| compound | space group | case | method | remark | result | observed |
|---|---|---|---|---|---|---|
| γ-FeSi₂ | - | (1 1 0) face, 5.7 Å thick film | DFT (r2SCAN) | - | E_surf 1.7 J m⁻² | - |
| TiHf₂Ge₂ | P4/mbm | - | SCAN+rVV10 | - | volume per atom 17 Å^3/atom | - |
| Cu₆BaAs₂ | P4/mmm | - | DFT-PBEsol | - | electronic density of states near the Fermi level (within about 0.4 eV) 0.302 states/eV per atom | - |
| Cu₃Ni₃Co₄ | P3m1 | platinum substitutional on nickel (Pt_Ni) (site 1 of 3), doped with 8.33% platinum | DFT (r2SCAN) | - | electronic density of states near the Fermi level (within about 0.4 eV) 0.798 states/eV per atom; spin polarisation of the electronic states near the Fermi level -63.30 %; net magnetic moment of the simulation cell (spin only) 36.1 μB; largest atomic spin magnetic moment 1.978 μB | - |
| FeCoAl12 | Amm2 | neutral Co-on-Al antisite (next to 10 Al and 1 Fe), 28-atom cell | DFT (r2SCAN) | - | average outward relaxation of the first-neighbor shell around the defect -0.110 Å; largest displacement of a host atom 0.289 Å | - |
| BiTeS | C2/m | (0 0 1) face, 5.6 Å thick film | hybrid DFT (HSE06) | - | calculated min. direct gap 1.501 eV | - |
| UO2 | Fm-3m | - | PBEsol+U+SOC | - | largest atomic spin magnetic moment 1.599 μB; maximum absolute site-resolved orbital moment m_orb 1.748 μB | ordered moment 1.8 μB (fluorite, for U, 0 K) |
| Li2H4O2BrI | Pmm2 | N substituting for O (site 1 of 2), 1 in 8 | hybrid DFT (HSE06) | - | calculated largest eigenvalue gap in the neighborhood of the Fermi level 3.095 eV; calculated energy of the lowest unoccupied state relative to the highest occupied state 1.921 eV; net magnetic moment of the simulation cell (spin only) 1 μB; largest atomic spin magnetic moment 0.615 μB | - |
| In2Sn7 | P-31m | - | HSE12s+SOC | - | electronic density of states near the Fermi level (within about 0.2 eV) 0.418 states/eV per atom | - |
| CuK₂Rb₃P₂ | R3̄m | - | PET-OMat-S (machine-learned potential) | - | C44 11.12 GPa; Poisson's ratio (Voigt–Reuss–Hill average) 0.219; aggregate compressional wave velocity VP 3.305 km/s; shear sound speed (polycrystalline) 1.981 km/s; θD from elastic constants 205.8 K | - |
| CuLi₅Sb₂S₈ | P1 | - | DFT-PBEsol | - | average nearest-neighbor distance around Li (CN = 4) 2.426 Å | - |
| MoTiHf₂C₂N₂ | C2 | - | DFT (LDA) | - | electronic density of states near the Fermi level (within about 0.4 eV) 0.362 states/eV per atom | - |
| Pt₂FeTa | P4/mmm | neutral platinum vacancy defect (Vac_Pt), calculated in a cell of 32 atoms | DFT-PBEsol | - | average outward relaxation of the first-neighbor shell around the defect -0.057 Å; largest displacement of a host atom 0.111 Å | - |
| Ga₃In₃As₂Sb₄ | P3m1 | neutral arsenic-on-indium antisite defect (As_In) (site 3 of 3), 36-atom supercell, elemental reference states | DFT-PBEsol | - | ΔEf 1.5 eV | - |
| MnTiO₄ | I4̄m2 | - | r2SCAN-L | - | largest atomic spin magnetic moment 2.702 μB | - |
| In₈PAs₃Sb₄ | Pmm2 | - | optPBE-vdW | - | bulk modulus B0 41 GPa | - |
| Zn₂CaCs₂Se₄ | C2/m | - | PET-OMAD-S+D3(BJ) (machine-learned potential) | - | volume per atom 27 Å^3/atom | - |
| GaPd₃Ca₂ | R3̄m | neutral palladium vacancy defect (Vac_Pd), 24-atom supercell, elemental reference states | DFT (r2SCAN) | - | ΔEf 2.1 eV | - |
| In4Ga2Se5S | P3m1 | neutral S-on-Se antisite (site 2 of 5), 36-atom cell, from the pure elements | r2SCAN+D3(BJ) | - | ΔEf -0.2 eV | - |
| Ga₄InAs₂Sb₃ | I4̄m2 | - | hybrid DFT (HSE06) | - | calculated min. direct gap 0.445 eV; directional harmonic mean hole mass ⟨1/mh*⟩⁻¹ 0.073 m_0 | - |
| Cu₅Ni₂Co₃ | P3m1 | - | DFT (LDA) | - | electronic density of states near the Fermi level (within about 0.4 eV) 0.796 states/eV per atom; spin polarisation of the electronic states near the Fermi level -43.59 %; largest atomic spin magnetic moment 1.556 μB | - |
| Pd₂LaO₄ | I4₁/a | - | DFT (r2SCAN) | - | electronic density of states near the Fermi level (within about 0.4 eV) 0.539 states/eV per atom | - |
| BaCaZn | P4/nmm | (100) surface, 9.6 Å film | hybrid DFT (HSE06) | doubtful: it includes the strain energy of another functional's geometry | E_surf 0.6 J m⁻² | - |
| TlCdCsCl₆ | P312 | - | hybrid DFT (HSE06) | - | effective mass of electrons 1.01 m_0 | - |
| Ti2WMoC3 | P1 | Sc substituting for Ti (site 2 of 2), 1 in 8 | r2SCAN+rVV10 | doubtful: it includes the strain energy of another functional's geometry | substitutional energy 0.6 eV | - |
| MnCa₂I₆ | - | tellurium substitutional on iodine (Te_I) in a sheet, 1 in every 24 substituted | DFT (r2SCAN) | - | ionisation energy 6.1 eV | - |
| AuAlS2 | R-3m | (11-20) surface, 12.3 Å film | TASK | - | ionisation energy 6.1 eV | - |
| BeO | P63/m | - | hybrid DFT (HSE06) | - | calculated largest eigenvalue gap in the neighborhood of the Fermi level 8.269 eV; calculated energy of the lowest unoccupied state relative to the highest occupied state 8.269 eV | BeO (P63mc): band gap 10.6 eV |
| Ca₃BaSe₄ | P4/mmm | (1 1 0) face, 6.1 Å thick film | hybrid DFT (HSE06) | - | calculated electronic band gap 3.1 eV | - |
| Sn₂Ge₄SeTe₅ | P1 | neutral tin vacancy defect (Vac_Sn) (next to 1 Se and 5 Te), 24-atom supercell, elemental reference states | hybrid DFT (HSE06) | doubtful: it includes the strain energy of another functional's geometry | ΔEf 0.4 eV | - |
| IrSr₂O₃ | - | (100) film, about 7 Å thick, orientation given in the ordered crystal's axes, with rhodium in place of the outermost iridium | DFT-PBEsol | - | work function φ 2.6 eV | - |
| ZnBeS₂ | Pmn2₁ | (1 1 0) face, 9.7 Å thick film | PET-MAD-S 1.6 (machine-learned potential) | - | E_surf 1.1 J m⁻² | - |